In experiments on B4C (R-3m), the thermal conductivity is 28 W/(m K) (ceramic, 293 K, dense). According to Boltzmann equation in PET-MAD, on a structure that the potential relaxed and DFT didn't, B4C (No. 8) (temperature: 300) has an average κL at 300 K (MLIP, BTE) of 55.45 W/mK, an isotopically pure mean κL at 300 K (MLIP, BTE) of 60.92 W/mK, an avg. phonon linewidth/frequency (300 K, BTE, ML potential) of 0.38 %, an off-diagonal share of the lattice thermal conductivity at 300 K in an MLIP-based BTE calculation of 0.81 %, a relative weight of the four-phonon channel in the scattering of phonons that carry heat, from MLIP-based Boltzmann transport at 300 K of 4.0 % and a Λ50 at 300 K (phonon BTE, MLIP) of 153.5 nm.